gas-phase oxidative addition RhCp + PH3 → RhH(PH2)Cp; PBE0-D3(BJ)//ωB97X-D3(BJ) (remark: the same calculation in ωB97M-V missed its lab check on activation energies; one step's saddle wasn't found in DFT); enthalpy of the transition state at 298 K relative to the separated reactants for step 2 of 2 on the triplet pathway: -129.6 kJ/mol